First-principles data

Calculations on Sc4Co3Cu (No. 123) with r²SCAN yield a mean Bader effective charge QB of Sc of 1.44 e, a mean Bader effective charge QB of Co of -1.48 e and a mean Bader effective charge QB of Cu of -1.32 e.

Calculations on Sc11Mg9Pd4 (Cmmm) with r²SCAN yield a mean Bader effective charge QB of Sc of 1.15 e and a mean Bader effective charge QB of Pd of -2.94 e.

Calculations on C10H9ClO2 (No. 2) with r2SCAN+rVV10 yield a mean Bader effective charge QB of C of 0.15 e, a mean Bader effective charge QB of H of 0.13 e, a mean Bader effective charge QB of O of -1.25 e and a mean Bader effective charge QB of Cl of -0.25 e.

Calculations on C6H4B2Cl6N2Se (C2/c) with r2SCAN+rVV10 yield a mean Bader effective charge QB of C of 0.18 e, a mean Bader effective charge QB of H of 0.12 e, a mean Bader effective charge QB of B of 2.12 e, a mean Bader effective charge QB of N of -1.45 e, a mean Bader effective charge QB of Se of 1.24 e and a mean Bader effective charge QB of Cl of -0.69 e.